Simulation summary

Crystal & Space group & Method & Result \\
\hline
CdAu4Ge2S7 & Cc, No. 9 & HSE06 & calculated band-gap energy 2.13 eV \\
(1 1 0) Ga3SiCN3 surface & Pmn21, No. 31 & r²SCAN+rVV10 & specific surface energy 2.34 J/m^2 \\